First-principles data

compound & symmetry & case & method & remark & specific surface energy [J/m^2] \\
\hline
Y$_2$CuAl$_3$ & P3m1, no. 156 & (11$\bar{2}$0) facet, film 4.4 angstroms in thickness & DFT-PBEsol & - & 1.45 \\
Ir3Zn7 & C2/m & (100) surface, 20.0 Å film & r2SCAN+SOC & doubtful: it includes the strain energy of another functional's geometry & 1.84 \\
Ag$_4$Cu$_3$ & I4mm, no. 107 & (100) facet, film 4.2 angstroms in thickness & DFT (LDA) & doubtful: it includes the strain energy of another functional's geometry & 1.81 \\
CaMnOS & Cmc2$_1$, no. 36 & (100) facet, film 9.4 angstroms in thickness & DFT (LDA) & not the ground state; doubtful: it includes the strain energy of another functional's geometry & 1.00 \\